First-principles data

Task: estimate the r2SCAN+rVV10 result for Ge-doped monoclinic Hf₀.₅Zr₀.₅O₂ (P21/c) with 6.25% of cation sites substituted (film constrained in plane to the (111) net of the polar phase, biaxially strained by +2%, own lowest-energy orientation, alloy modeled by one Hf₁₅Zr₁₅Ge₂O₆₄ SQS).
Answer: mean Born effective charge of Ge 4.46 e, mean Born effective charge of Hf 5.19 e, mean Born effective charge of Zr 5.28 e and mean Born effective charge of O -2.59 e